{"formula": "MoMn2B4", "sg": "Immm", "xc": "DFT (PBEsol)", "volume [Å³ per atom]": 8.3}
{"formula": "Mn3FeHg2Al2", "sg": "Fmmm, No. 69", "case": "on the lattice of Mn3FeZn2Al2", "xc": "DFT (PBEsol)", "longitudinal speed of sound in a polycrystal [km/s]": 5.774, "transverse speed of sound in a polycrystal [km/s]": 2.888, "elastic Debye temperature [K]": 414.9}
{"formula": "Kr", "sg": "Im-3m", "xc": "rVV10", "volume [Å³ per atom]": 42.7}
{"formula": "Ga4In3P5As2", "sg": "R3m, No. 160", "xc": "PET-MAD-S 1.6 (machine-learned potential)", "volume [Å³ per atom]": 23.3}
{"formula": "CoInGe", "sg": "P4/nmm, No. 129", "xc": "MACE-MPA-0 (machine-learned potential)", "elastic constant C44 [GPa]": 21.81, "Poisson's ratio (Hill average)": 0.339, "longitudinal speed of sound in a polycrystal [km/s]": 3.654, "transverse speed of sound in a polycrystal [km/s]": 1.805, "elastic Debye temperature [K]": 234.6}
{"formula": "1T-TaS2", "case": "+1% uniaxial strain along [11-20]", "xc": "r2SCAN+D3(BJ)", "density of states within about 0.2 eV of the Fermi level [states/eV per atom]": 0.516, "mean Fermi velocity [10⁵ m/s]": 5.248, "energy relative to the unstrained cell [meV/atom]": 0.904, "uniaxial stress, positive in tension [GPa]": 1.524}
{"formula": "GeSi3C3Sn", "sg": "P3m1, No. 156", "case": "-3% uniaxial strain along [0001]", "xc": "hybrid DFT (HSE06)", "computed band gap [eV]": 0.00}
{"formula": "YAgSi", "sg": "P6_3/mmc, No. 194", "xc": "DFT (PBEsol)", "bulk modulus [GPa]": 96}